the gas-phase dissociative electron attachment e⁻ + Si(OMe)3(acac) → Si(OMe)2(acac) + OCH3⁻ (acac: acetylacetonato) was studied in B2GP-PLYP-D3(BJ)//ωB97X-D3(BJ) (remark: not checked against measurements), where its reaction threshold energy from thermochemistry at 0 K equals 1.56 eV.
the gas-phase dissociative ionization e⁻ + La(NEtMe)2(OH) → La(NEtMe)(OH) + NEtMe⁺ (rearranged) + 2 e⁻ was studied in r²SCAN-D4//ωB97X-D3(BJ) (remark: not checked against measurements), where its reaction threshold energy from thermochemistry at 0 K equals 8.47 eV.
the gas-phase dissociative ionization e⁻ + LaPhCl2 → LaCl2 + Ph⁺ + 2 e⁻ was studied in r²SCAN-D4//ωB97X-D3(BJ) (remark: not checked against measurements), where its reaction threshold energy from thermochemistry at 0 K equals 11.37 eV.
the gas-phase dissociative ionization e⁻ + SiMe2Ph → SiMe2 + Ph⁺ + 2 e⁻ was studied in CCSD(T)//ωB97X-D3(BJ) (remark: not checked against measurements), where its reaction threshold energy from thermochemistry at 0 K equals 11.43 eV.
the gas-phase dissociative ionization e⁻ + Fe(C2Me2)(CO)4 → Fe(C2Me2)(CO)3 + CO⁺ + 2 e⁻ (C2Me2: 2-butyne) was studied in B2GP-PLYP-D3(BJ)//ωB97X-D3(BJ) (remark: not checked against measurements), where its reaction threshold energy from thermochemistry at 0 K equals 15.22 eV.
dissociative electron ionisation of an isolated MoCl5(NiPr2) molecule into MoCl5⁺, neutral NiPr2 and 2 outgoing electrons was studied in r²SCAN-D4//ωB97X-D3(BJ) (remark: not checked against measurements), where its reaction threshold energy from thermochemistry at 0 K equals 9.94 eV.
Within CCSD(T)//ωB97X-D3(BJ), the gas-phase dissociative ionization e⁻ + Sn(allyl)Cl3 → Sn(allyl)Cl2⁺ (rearranged) + Cl + 2 e⁻ (remark: not checked against measurements) is found to have a reaction threshold energy from thermochemistry at 0 K of 10.86 eV.
Within PBE0-D3(BJ)//ωB97X-D3(BJ), the gas-phase dissociative ionization e⁻ + Mo(CO)5(py) → Mo(CO)4(py)⁺ + CO + 2 e⁻ (py: pyridine) (remark: not checked against measurements) is found to have a reaction threshold energy from thermochemistry at 0 K of 8.75 eV.
the gas-phase dissociative electron attachment e⁻ + BCl2(dmae) → BCl2⁻ + dmae (dmae: 2-dimethylaminoethoxo) was studied in CCSD(T)//ωB97X-D3(BJ) (remark: not checked against measurements), where its reaction threshold energy from thermochemistry at 0 K equals 5.08 eV.
the gas-phase ion-pair formation e⁻ + SbMe2(NHtBu) → SbMe(NHtBu)⁺ + CH3⁻ + e⁻ was studied in B2GP-PLYP-D3(BJ)//ωB97X-D3(BJ) (remark: not checked against measurements), where its reaction threshold energy from thermochemistry at 0 K equals 8.68 eV.
the gas-phase dissociative ionization e⁻ + SbH2(OtBu) → SbH2 + OtBu⁺ (rearranged) + 2 e⁻ was studied in B2GP-PLYP-D3(BJ)//ωB97X-D3(BJ) (remark: not checked against measurements), where its reaction threshold energy from thermochemistry at 0 K equals 8.60 eV.
Within CCSD(T)//ωB97X-D3(BJ), the EI fragmentation Ni(C2H4)(CO)2 + e⁻ → [C2H4]⁺ + Ni(CO)2 + 2e⁻ (gas phase) (remark: not checked against measurements; some of this molecule's thresholds have a large triples correction) is found to have a reaction threshold energy from thermochemistry at 0 K of 11.96 eV.